At the r2SCAN+rVV10 level, ordered In₀.₇₅Al₀.₂₅Sb (space group P4̄3m, cubic) (at a temperature of 300 K) shows a cubic forces at classical thermal displacements percent of harmonic of 18, a four phonon percent of heat carrying phonons scattering of 20 and a tunnelling percent of conductivity of 1.
According to r2SCAN+rVV10, CsP₇ (space group Pbcm, orthorhombic) (at a temperature of 600 K) has a cubic forces at classical thermal displacements percent of harmonic of 23, a four phonon percent of heat carrying phonons scattering of 31 and a tunnelling percent of conductivity of 30.
At the r²SCAN level, Mg₂O₇PV (space group Cm, monoclinic) (at a temperature of 300 K) shows a cubic forces at classical thermal displacements percent of harmonic of 13, a four phonon percent of heat carrying phonons scattering of 15 and a tunnelling percent of conductivity of 19.
According to r²SCAN, calcium monophosphide (space group P6̄2m, hexagonal) (at a temperature of 300 K) has a cubic forces at classical thermal displacements percent of harmonic of 20, a four phonon percent of heat carrying phonons scattering of 7 and a tunnelling percent of conductivity of 4.
At the r²SCAN level, NiGaS2 (space group I212121) (at 600 K) shows a cubic forces at classical thermal displacements percent of harmonic of 30, a four phonon percent of heat carrying phonons scattering of 22 and a tunnelling percent of conductivity of 11.
According to r²SCAN, ordered In₀.₅GaAl₀.₅O₃ (space group C2/c, monoclinic) (at a temperature of 300 K) has a cubic forces at classical thermal displacements percent of harmonic of 14, a four phonon percent of heat carrying phonons scattering of 4 and a tunnelling percent of conductivity of 3.
At the r²SCAN level, Be2Si2As3P (space group C2) (at 300 K) shows a cubic forces at classical thermal displacements percent of harmonic of 15, a four phonon percent of heat carrying phonons scattering of 7 and a tunnelling percent of conductivity of 0.00.
At the r2SCAN+U level, CoMnO₁₂V₄ (space group P1, triclinic) (at a temperature of 300 K) shows a cubic forces at classical thermal displacements percent of harmonic of 16, a four phonon percent of heat carrying phonons scattering of 29 and a tunnelling percent of conductivity of 22.
At the r²SCAN level, CuCoPtS4 (space group Imma) (at 300 K) shows a cubic forces at classical thermal displacements percent of harmonic of 14, a four phonon percent of heat carrying phonons scattering of 7 and a tunnelling percent of conductivity of 1.
According to r²SCAN, Cs₂LiO₄P (space group Cmc2₁, orthorhombic) (at a temperature of 300 K) has a cubic forces at classical thermal displacements percent of harmonic of 16, a four phonon percent of heat carrying phonons scattering of 17 and a tunnelling percent of conductivity of 15.
At the r²SCAN level, Ga₃O₇V (space group R3m, rhombohedral) (at a temperature of 300 K) shows a cubic forces at classical thermal displacements percent of harmonic of 14, a four phonon percent of heat carrying phonons scattering of 31 and a tunnelling percent of conductivity of 12.
At the r2SCAN+rVV10 level, B₂Se₇Tl₂ (space group C2/c, monoclinic) (at a temperature of 600 K) shows a cubic forces at classical thermal displacements percent of harmonic of 25, a four phonon percent of heat carrying phonons scattering of 23 and a tunnelling percent of conductivity of 43.
According to r²SCAN, Al₂Cr₃CuSe₈ (space group R3m, rhombohedral) (at a temperature of 600 K) has a cubic forces at classical thermal displacements percent of harmonic of 25, a four phonon percent of heat carrying phonons scattering of 11 and a tunnelling percent of conductivity of 6.
According to r²SCAN, GaS₅Sr₂Y (space group Cmc2₁, orthorhombic) (at a temperature of 600 K) has a cubic forces at classical thermal displacements percent of harmonic of 28, a four phonon percent of heat carrying phonons scattering of 15 and a tunnelling percent of conductivity of 19.
According to r2SCAN+rVV10, cadmium telluride (space group P6₄22, hexagonal) (at a temperature of 300 K) has a cubic forces at classical thermal displacements percent of harmonic of 25, a four phonon percent of heat carrying phonons scattering of 21 and a tunnelling percent of conductivity of 13.
According to r²SCAN, As₄Fe (space group C2/m, monoclinic) (at a temperature of 300 K) has a cubic forces at classical thermal displacements percent of harmonic of 13, a four phonon percent of heat carrying phonons scattering of 5 and a tunnelling percent of conductivity of 0.00.